{"compound": "bare C54-TiSi2(001)", "system": "H2 adsorbed on a full inhibitor layer of butanethiol (bound by BuSH → C4H9S* + H*; 5.1 per nm²), 1.57 nm² cell", "method": "r²SCAN+rVV10", "remark": "this method missed its lab check on layers' densities and losses; the slab has a lower form", "molecular adsorption energy (negative if bound) [eV]": -0.03}